Formula, Symmetry, Case, Theory, Remark, Result
GeSi₃, #160, "neutral vacancy on the Si sublattice (next to 4 Si), under +1.5% of biaxial strain in the (0001) plane ({111} on the underlying cubic axes), 28-atom cell", PBE, -, theoretical largest energy gap near the Fermi level 0.455 eV; theoretical HOMO-LUMO energy gap ΔE_HL 0.000 eV
Pb₃SiGe₂C₆, #157, "neutral vacancy on the Pb sublattice, 36-atom cell, from the pure elements", MACE-MPA-0 (machine-learned potential), -, formation energy 2.52 eV
ZrSSe, P63mc, "neutral Se interstitial, 24-atom cell", PBE+D3(BJ), -, average DOS within approximately ±0.4 eV of the Fermi level 0.347 states/eV per atom
rock-salt manganese(II) oxide, #225, "(110) face, 9.4 Å film", LDA, not the ground state, surface energy per unit area 1.56 J/m²